{"formula": "rhombohedral UCaO4", "case": "ion: O, by: vacancy, directions: 1", "xc": "r²SCAN (on a learned potential's structures, which DFT didn't relax again where its forces were small, with any size correction from that potential's own relaxations)", "oxygen vacancy migration energy [eV]": 0.21}